Calculated properties

With r2SCAN, we obtain for NaIF6 (R-3) an iodine 5p occupation number per atom of 1.7, a barycentre of the filled part of the I 5p band referenced to the valence band edge E_v of -6.68 eV, a fluorine 2p occupation number per atom of 5.5 and a barycentre of the filled part of the F 2p band referenced to the valence band edge E_v of -3.34 eV. With r2SCAN, we obtain for Sc3HgO (Pm-3m) a g(E_F) of 0.44 per eV per atom.